DFT results

| crystal | system | theory | remark | result |
|---|---|---|---|---|
| a-SiO2 with a surface Si-CH3 concentration of 4.1 × 10¹⁴ cm⁻² | etch step (*O)2Si(CH3)2 + HF(g) + H2O(g) → (*O)2SiF(CH3) + CH4(g) + H2O(g) (HF replacing CH3, with H2O as the proton's relay), at the Si that starts bonded to O at 1.64, O at 1.65, C at 1.84 and C at 1.85 Å, whose 1.85 Å bond breaks, 1.45 nm² cell | transition-state theory on r2SCAN+rVV10 | this method missed its lab check on barriers; may include the release of crowding strain; one patch of a glass that a learned potential made; one site of one small amorphous model | log10 of the rate constant in s⁻¹ for reaction from the adsorbed state at 25 °C -23.1; log10 of the rate constant in s⁻¹ for reaction from the adsorbed state at 250 °C -8.8; log10 of the rate constant in s⁻¹ for reaction from the adsorbed state at 600 °C -1.2 |
| H/Si(100)-(2×1) with one H at each end of every dimer | reaction Si-H* + TaF5 → Si-TaF4* + HF (ligand exchange on a hydrogen-ended surface), 1.18 nm² cell | transition-state theory on r2SCAN+rVV10 | not checked against measurements; the products lie above the transition state | log10 of the rate constant (s⁻¹) for reaction from the adsorbed state at 300 °C -1.3; log10 of the rate constant (s⁻¹) for reaction from the adsorbed state at 400 °C 0.9 |